DFT results

r2SCAN+rVV10 run on clean Si(001)-2×1 at an in-plane strain of +3.0%, reaction C (adatom) + Si (top layer) → C (top layer) + Si (adatom) (an adatom's exchange into the top layer), 2.51 nm² cell (remark: not checked against measurements; a bare dimer is flat rather than buckled in some state; on this stretched face a flat dimer may be lower) finished: activation energy = 1.00 eV, reverse barrier height Eb,rev = 1.30 eV
r2SCAN+rVV10 run on H-covered Ge(111), reaction GeH2(g) + H* → GeH3* (insertion in a surface bond) at a surface Ge atom, 1.25 nm² cell (remark: not checked against measurements; a barrierless path may exist) finished: activation energy from the adsorbed state = 0.03 eV, transition-state energy relative to the separated reactants = -0.85 eV, reverse barrier height Eb,rev = 1.56 eV
r2SCAN+rVV10 run on Cu(100) with 1.0 H per nm² on its terrace, etch step *Cu + *H → CuH(g) (the Cu is an adatom, and takes H from the terrace), 1.01 nm² cell (remark: not checked against measurements; a higher saddle may lie on the way) finished: activation energy = 0.22 eV, activation energy of the reverse reaction, measured from the adsorbed products = 0.08 eV, maximum energy climb along the path through desorption, from any state to a later one = 3.17 eV
optB88-vdW//r2SCAN+rVV10 run on bare ruthenium(0001), reaction MoCl5 → MoCl4* + Cl*, 1.01 nm² cell (remark: r2SCAN+rVV10 missed its lab check on barriers) finished: activation barrier from the adsorbed state = 0.14 eV, transition-state energy relative to the separated reactants = -4.96 eV
HSE06-D3(BJ)//r2SCAN+rVV10 with a ωB97M-V cluster correction run on NH2/H-terminated Si(100)-(2×1) (one of each per dimer, all NH2 on the same side of the dimer row), reaction N-H* + ZrCl4 → N-ZrCl3* + HCl (first ligand exchange), 1.18 nm² cell (remark: r2SCAN+rVV10 missed its lab check on barriers; a higher saddle may lie on the way) finished: activation energy from the adsorbed state = 1.34 eV, transition-state energy relative to the separated reactants = -0.74 eV, reverse barrier (from an intermediate) = 0.60 eV, largest energy rise from any state to any later state along the reaction coordinate, including product desorption = 1.86 eV
r2SCAN+rVV10 run on otherwise H-passivated Si(001)-2×1 surface, reaction SiHCl3(g) → SiHCl2* + Cl* (dissociative adsorption; SiHCl2 goes to the P atom and Cl to the Si atom) at the two atoms of one dimer (bare Si and bare P), 2.36 nm² cell (remark: this method missed its lab check on barriers; the saddle covers only part of the step) finished: activation energy from the adsorbed state = 0.60 eV, transition-state energy relative to the separated reactants = 0.24 eV, reverse barrier height Eb,rev = 0.95 eV, overall energy barrier (largest rise from any state to a later one) = 0.60 eV
rev-vdW-DF2//r2SCAN+rVV10 run on Cl-covered Si0.5Ge0.5(100)-(2×1) in which both atoms of every dimer carry one Cl each, reaction PCl3 → PCl2* + Cl* (opening one of the surface's Si-Ge bonds), 1.22 nm² cell (remark: r2SCAN+rVV10 missed its lab check on barriers; one random arrangement of the alloy) finished: activation barrier from the adsorbed state = 1.81 eV, transition-state energy relative to the separated reactants = 1.53 eV
HSE06-D3(BJ)//r2SCAN+rVV10 run on a-MoO3 with 4.1 OH/nm² (Mo native oxide model), reaction Hf(NO3)4 → Hf(NO3)3* + NO3*, 1.46 nm² cell (remark: r2SCAN+rVV10 missed its lab check on barriers; a higher saddle may lie on the way; an unconfirmed saddle; one patch of a glass that a learned potential made) finished: activation barrier from the adsorbed state = 1.14 eV, transition-state energy relative to the separated reactants = 0.26 eV
rev-vdW-DF2//r2SCAN+rVV10 run on bare TiN(100), reaction pyrrole → NC4H4* + H* (by N-H scission, with the H going to the surface's N), 1.16 nm² cell (remark: r2SCAN+rVV10 missed its lab check on barriers) finished: activation barrier from the adsorbed state = 0.61 eV, transition-state energy relative to the separated reactants = -0.05 eV
RPBE//r2SCAN+rVV10 run on α-cristobalite SiO2(101) surface with a single-silanol density of 4.9 nm⁻², reaction O-WCl4* + AlHMe2 → O-WHCl3* + AlMe2Cl (ligand swap with a co-reactant; following O-H* + WCl5 → O-WCl4* + HCl; the grafted W is bonded to one O and one OH of the surface), 1.63 nm² cell (remark: not checked against measurements) finished: activation energy from the adsorbed state = 0.26 eV, transition-state energy relative to the separated reactants = -1.04 eV, reverse reaction barrier relative to the adsorbed product state = 0.19 eV, overall barrier height, largest energy difference between any state and a later, higher one, counting desorption = 0.26 eV
rev-vdW-DF2//r2SCAN+rVV10 run on amorphous Al2O3 with 7.2 OH/nm², reaction C5HF6O2* + H* → Hhfac at a full inhibitor layer of hexafluoroacetylacetone (enol) (bound by Hhfac + OH* → C5HO2F6* + H2O; 2.7 per nm²), 1.11 nm² cell (remark: r2SCAN+rVV10 missed its lab check on layers' densities and losses; one patch of a glass that a learned potential made; the slab has a lower form) finished: activation barrier = 1.04 eV, ΔE_rxn (adsorbed products) = 0.94 eV, ΔEr (gaseous product desorbed) = 1.56 eV, by-product desorption energy = 0.62 eV
HSE06-D3(BJ)//r2SCAN+rVV10 run on otherwise H-terminated GaN(0001), reaction NH2* + H* → NH3(g) (recombinative desorption) at two neighbouring top atoms (Ga-NH2 and Ga-H), H on three top atoms in four, 1.05 nm² cell (remark: r2SCAN+rVV10 missed its lab check on barriers; the surface rearranged as it relaxed) finished: activation energy = 1.69 eV, reverse reaction barrier relative to the adsorbed product state = 0.52 eV, overall barrier height, largest energy difference between any state and a later, higher one, counting desorption = 2.95 eV